Computed values

| Compound | Space group | Case | Functional | Remark | Result | experiment |
|---|---|---|---|---|---|---|
| SnMnAg2S4 | I-4 | - | PBEsol+DMFT | - | largest lasting moment of a d shell in the paramagnet 4.753 μB; largest instantaneous moment of a d shell 4.779 μB | - |
| PbMgP2 | I-42d | - | r2SCAN meta-GGA | - | volume 26 Å³ per atom | - |
| Sn8AgAu6 | R-3 | As incorporated on the Sn sublattice (6-fold site), 1/16 substitution | WC | - | density of states within about 0.4 eV of the Fermi level 0.396 states/eV per atom | - |
| ordered W0.5Mo0.5S2 | Cmm2 | - | rVV10 | - | volume 19 Å³ per atom | - |
| SnSrS2 | Pmn2_1 | - | HISS | - | calculated smallest direct gap 1.065 eV; hole mass (harmonic mean over directions) 0.167 m_e | - |
| HfO2 | C2/m | (110) surface, 8.9 Å film | LAK | - | electron affinity 2.4 eV | HfO2 (phase not stated): electron affinity 2.5 eV |
| MnGe4Se5 | - | slab model of the (100) surface, approximately 9 Å thick | DFT (PBEsol) | - | ionization energy 4.1 eV | - |
| Zr4Cu2Au2AlGa3 | Cmm2 | - | MACE-MPA-0 (machine-learned potential) | - | formation energy -0.4 eV per atom | - |
| NiPtY | P-62m | - | HSE06 hybrid DFT | doubtful: it includes the strain energy of another functional's geometry | formation energy -0.9 eV per atom | - |
| InGaSe3 | Cc | neutral Ga-on-In antisite, 30-atom cell, from the pure elements | DFT-LDA | doubtful: it includes the strain energy of another functional's geometry | formation energy 0.0 eV | - |
| NbY4N5(110) surface | I4 | film thickness 10.6 Å | HSE06 hybrid DFT | - | work function 2.2 eV | - |
| Al3In2P4Sb(11-20) surface | R3m | film thickness 4.1 Å | DFT (PBEsol) | - | ionization energy 5.6 eV | - |
| BaNiGe | - | (001) film, about 8 Å thick (on the ordered crystal's own axes), with Ga for the outermost Ge | WC | - | work function 3.5 eV | - |
| UBN(100) surface | Cmcm | film thickness 7.1 Å | optPBE-vdW | - | work function 3.5 eV | - |
| Cs8S2TeSe | C2/m | - | HSE06 hybrid DFT | doubtful: it includes the strain energy of another functional's geometry | energy of mixing from Cs4SSe and Cs4STe in the R-3m structure 1.495 meV/atom | - |
| ZrHf3S5Te3 | Pm | I incorporated on the Te sublattice (next to 2 Hf and 1 Zr), 1/6 substitution | r²SCAN+D3(BJ) | doubtful: the moment doesn't fit the electron count, so bands are partly filled on this k-mesh | calculated gap between filled and empty levels 0.000 eV | - |